Calculated properties

Q: What does HSE06-D3(BJ)//r2SCAN+rVV10 give for the reaction (O)2Zr(NMe2)2* + H2O → (O)2Zr(NMe2)(OH)* + HNMe2 (co-reactant's ligand exchange; following O-H* + Zr(NMe2)4 → O-Zr(NMe2)3* + HNMe2 and then O-H* + O-Zr(NMe2)3* → (O)2Zr(NMe2)2* + HNMe2; the grafted Zr is bonded to two O and one OH of the surface) on non-crystalline SiO2 bearing 4.1 surface OH groups per nm² (simulation box cross-sectional area: 1.45 nm2) (remark: one patch of a glass that a learned potential made)?
A: The computed gap of the thin slab with its surface states (before the step) is 5.06 eV, the highest occupied level of the slab (before the step, relative to vacuum) is -6.12 eV, the lowest unoccupied level of the slab (before the step, relative to vacuum) is -1.06 eV, the computed gap of the thin slab with its surface states (at the transition state) is 4.56 eV, the computed gap of the thin slab with its surface states (after the step, with any gaseous product gone) is 5.16 eV and the highest occupied level of the slab (after the step, with any gaseous product gone, relative to vacuum) is -6.34 eV.